Simulation summary

gaseous MoO2Cl2(OH2), name: aquadichlorodioxomolybdenum; binary-encounter-Bethe (BEB) theory on Hartree-Fock orbitals with an ωB97M-V threshold (remark: not checked against measurements; Hartree-Fock's electronic state may differ from DFT's); total electron-impact ionization cross section at 100 eV: 13.7 Å²; total electron-impact ionization cross section at 200 eV: 11.4 Å²; total electron-impact ionization cross section at 500 eV: 6.99 Å²; total electron-impact ionization cross section at 1000 eV: 4.31 Å²
gaseous NFCl, name: chlorofluoronitrogen; binary-encounter-Bethe (BEB) theory on Hartree-Fock orbitals with an ωB97M-V threshold (remark: not checked against measurements); total electron-impact ionization cross section at 100 eV: 5.28 Å²; total electron-impact ionization cross section at 200 eV: 4.51 Å²; total electron-impact ionization cross section at 500 eV: 2.80 Å²; total electron-impact ionization cross section at 1000 eV: 1.74 Å²
gaseous LaCl3(PH3), name: trichloro(phosphine)lanthanum; binary-encounter-Bethe (BEB) theory on Hartree-Fock orbitals with an ωB97M-V threshold (remark: not checked against measurements; Hartree-Fock's electronic state may differ from DFT's); total electron-impact ionization cross section at 100 eV: 18.2 Å²; total electron-impact ionization cross section at 200 eV: 13.9 Å²; total electron-impact ionization cross section at 500 eV: 7.88 Å²; total electron-impact ionization cross section at 1000 eV: 4.71 Å²
gaseous SnCl3(OAc), name: (acetato)trichlorotin; binary-encounter-Bethe (BEB) theory on Hartree-Fock orbitals with an ωB97M-V threshold (remark: not checked against measurements); total electron-impact ionization cross section at 100 eV: 17.8 Å²; total electron-impact ionization cross section at 200 eV: 14.3 Å²; total electron-impact ionization cross section at 500 eV: 8.45 Å²; total electron-impact ionization cross section at 1000 eV: 5.14 Å²
gaseous SnCl3I, name: trichloroiodotin; binary-encounter-Bethe (BEB) theory on Hartree-Fock orbitals with an ωB97M-V threshold (remark: not checked against measurements); total electron-impact ionization cross section at 100 eV: 15.9 Å²; total electron-impact ionization cross section at 200 eV: 12.0 Å²; total electron-impact ionization cross section at 500 eV: 6.76 Å²; total electron-impact ionization cross section at 1000 eV: 4.02 Å²
gaseous ScCl2Br, name: bromodichloroscandium; binary-encounter-Bethe (BEB) theory on Hartree-Fock orbitals with an ωB97M-V threshold (remark: not checked against measurements; Hartree-Fock's electronic state may differ from DFT's); total electron-impact ionization cross section at 100 eV: 12.4 Å²; total electron-impact ionization cross section at 200 eV: 9.56 Å²; total electron-impact ionization cross section at 500 eV: 5.49 Å²; total electron-impact ionization cross section at 1000 eV: 3.30 Å²
gaseous n-C4F9, name: nonafluorobutyl radical; binary-encounter-Bethe (BEB) theory on Hartree-Fock orbitals with an ωB97M-V threshold (remark: not checked against measurements); total electron-impact ionization cross section at 100 eV: 13.0 Å²; total electron-impact ionization cross section at 200 eV: 12.5 Å²; total electron-impact ionization cross section at 500 eV: 8.55 Å²; total electron-impact ionization cross section at 1000 eV: 5.52 Å²
gaseous SbH2F, name: fluorodihydridoantimony; binary-encounter-Bethe (BEB) theory on Hartree-Fock orbitals with an ωB97M-V threshold (remark: not checked against measurements); total electron-impact ionization cross section at 100 eV: 5.54 Å²; total electron-impact ionization cross section at 200 eV: 4.39 Å²; total electron-impact ionization cross section at 500 eV: 2.60 Å²; total electron-impact ionization cross section at 1000 eV: 1.58 Å²
gaseous GeCl3(OSiMe3), name: trichloro(trimethylsiloxy)germane; binary-encounter-Bethe (BEB) theory on Hartree-Fock orbitals with an ωB97M-V threshold (remark: not checked against measurements); total electron-impact ionization cross section at 100 eV: 23.3 Å²; total electron-impact ionization cross section at 200 eV: 18.3 Å²; total electron-impact ionization cross section at 500 eV: 10.7 Å²; total electron-impact ionization cross section at 1000 eV: 6.42 Å²
gaseous WCl5(NCO), name: pentachloro(isocyanato)tungsten; binary-encounter-Bethe (BEB) theory on Hartree-Fock orbitals with an ωB97M-V threshold (remark: not checked against measurements; Hartree-Fock's electronic state may differ from DFT's); total electron-impact ionization cross section at 100 eV: 21.8 Å²; total electron-impact ionization cross section at 200 eV: 17.5 Å²; total electron-impact ionization cross section at 500 eV: 10.3 Å²; total electron-impact ionization cross section at 1000 eV: 6.26 Å²
gaseous PtCl(CO), name: carbonylchloroplatinum; binary-encounter-Bethe (BEB) theory on Hartree-Fock orbitals with an ωB97M-V threshold (remark: not checked against measurements; Hartree-Fock's electronic state may differ from DFT's); total electron-impact ionization cross section at 100 eV: 11.1 Å²; total electron-impact ionization cross section at 200 eV: 9.09 Å²; total electron-impact ionization cross section at 500 eV: 5.49 Å²; total electron-impact ionization cross section at 1000 eV: 3.37 Å²
gaseous TiEtCl3, name: trichloro(ethyl)titanium; binary-encounter-Bethe (BEB) theory on Hartree-Fock orbitals with an ωB97M-V threshold (remark: not checked against measurements; Hartree-Fock's electronic state may differ from DFT's); total electron-impact ionization cross section at 100 eV: 16.7 Å²; total electron-impact ionization cross section at 200 eV: 13.2 Å²; total electron-impact ionization cross section at 500 eV: 7.74 Å²; total electron-impact ionization cross section at 1000 eV: 4.68 Å²
gaseous Me2O, name: dimethyl ether; binary-encounter-Bethe (BEB) theory on Hartree-Fock orbitals with an ωB97M-V threshold (remark: not checked against measurements); total electron-impact ionization cross section at 100 eV: 7.18 Å²; total electron-impact ionization cross section at 200 eV: 5.90 Å²; total electron-impact ionization cross section at 500 eV: 3.54 Å²; total electron-impact ionization cross section at 1000 eV: 2.17 Å²
gaseous TaF5(PMe3), name: pentafluoro(trimethylphosphine)tantalum; binary-encounter-Bethe (BEB) theory on Hartree-Fock orbitals with an ωB97M-V threshold (remark: not checked against measurements; Hartree-Fock's electronic state may differ from DFT's); total electron-impact ionization cross section at 100 eV: 18.2 Å²; total electron-impact ionization cross section at 200 eV: 15.8 Å²; total electron-impact ionization cross section at 500 eV: 10.0 Å²; total electron-impact ionization cross section at 1000 eV: 6.25 Å²
gaseous SiOCl(OH), name: chloro(hydroxo)oxosilicon; binary-encounter-Bethe (BEB) theory on Hartree-Fock orbitals with an ωB97M-V threshold (remark: not checked against measurements); total electron-impact ionization cross section at 100 eV: 8.42 Å²; total electron-impact ionization cross section at 200 eV: 6.94 Å²; total electron-impact ionization cross section at 500 eV: 4.19 Å²; total electron-impact ionization cross section at 1000 eV: 2.57 Å²
gaseous ReOF3, name: trifluorooxorhenium; binary-encounter-Bethe (BEB) theory on Hartree-Fock orbitals with an ωB97M-V threshold (remark: not checked against measurements; Hartree-Fock's electronic state may differ from DFT's); total electron-impact ionization cross section at 100 eV: 7.56 Å²; total electron-impact ionization cross section at 200 eV: 7.03 Å²; total electron-impact ionization cross section at 500 eV: 4.68 Å²; total electron-impact ionization cross section at 1000 eV: 2.99 Å²